Calculated properties

Cs2MgHF3 in Immm by DFT (r2SCAN) -> electron density of states mass 1.1 m_e, effective density of conduction states at 300 K 3e+19 per cm³, distance to the next conduction band 0.38 eV, hole mass 2.7 m_e, hole density of states mass 4.6 m_e, effective density of valence states at 300 K 2.5e+20 per cm³
monoclinic V₃Ni₅Sb₅ in #5 by DFT (r2SCAN) -> electron density of states mass 4.7 m_e, effective density of conduction states at 300 K 2.6e+20 per cm³, distance to the next conduction band 0.01 eV, hole mass 1.5 m_e, hole density of states mass 2.8 m_e, effective density of valence states at 300 K 1.2e+20 per cm³
orthorhombic Al₂SeO₆ in #58 by DFT (r2SCAN) -> electron density of states mass 0.71 m_e, effective density of conduction states at 300 K 1.5e+19 per cm³, distance to the next conduction band 0.14 eV, hole mass 1.8 m_e, hole density of states mass 2.1 m_e, effective density of valence states at 300 K 7.5e+19 per cm³
Rb2BaZn2Se4 in C2/m by r²SCAN+rVV10 -> electron density of states mass 0.26 m_e, effective density of conduction states at 300 K 3.3e+18 per cm³, distance to the next conduction band 0.49 eV, hole mass 1.0 m_e, hole density of states mass 1.9 m_e, effective density of valence states at 300 K 6.6e+19 per cm³